First-principles data

coincidence interface of Mo(001) with TiN(001), 8:9 coincidence cell, rotation angle 45°, TiN strained by -0.7% and -0.7% by DFT (r2SCAN) (remark: an idealized interface; a lower structure may exist) → shortest Mo-N distance across the interface 2.03 Å, shortest Mo-Ti distance across the interface 2.56 Å